DFT results

At the rev-vdW-DF2 level, tetragonal Ti<sub>2</sub>FePt (110) (space group P4/mmm) (10.1 Å thick film) shows a DOS near E<sub>F</sub> (about ±0.2 eV) of 0.973 states/eV per atom.
At the r2SCAN level, monoclinic Sc<sub>3</sub>Ta<sub>2</sub>NbC<sub>6</sub> (010) (space group C2/m) (14.3 Å thick film) shows a DOS near E<sub>F</sub> (about ±0.2 eV) of 0.219 states/eV per atom.
At the r2SCAN level, orthorhombic VPd (100) (space group Pnma) (4.6 Å thick film) shows a DOS near E<sub>F</sub> (about ±0.2 eV) of 0.816 states/eV per atom.
According to r2SCAN+SOC, hexagonal SrAu<sub>2</sub>In (10-10) (space group P6<sub>3</sub>/mmc) (8.3 Å thick film) has a DOS near E<sub>F</sub> (about ±0.2 eV) of 0.632 states/eV per atom.
According to r2SCAN, the (110) surface of TiPt (space group P4/mmm) (13.8 Å film) has a DOS near E<sub>F</sub> (about ±0.2 eV) of 1.179 states/eV per atom.
According to LDA, Ca4Ag2InGa (space group R-3m) has a DOS near E<sub>F</sub> (about ±0.2 eV) of 0.618 states/eV per atom.
According to N12, a film with its surfaces parallel to the (101) planes of Fe<sub>2</sub>Co<sub>2</sub>Pd (~11 Å thick, indexed on the ordered crystal's axes) has a DOS near E<sub>F</sub> (about ±0.2 eV) of 0.884 states/eV per atom, a spin polarization around the Fermi energy of -59.53 % and a largest atomic spin magnetic moment of 2.850 μB.
At the r2SCAN+SOC level, tetragonal PdCu<sub>3</sub> (space group I4/mmm) shows a DOS near E<sub>F</sub> (about ±0.2 eV) of 0.317 states/eV per atom and an average v<sub>F</sub> of 8.259 10⁵ m/s.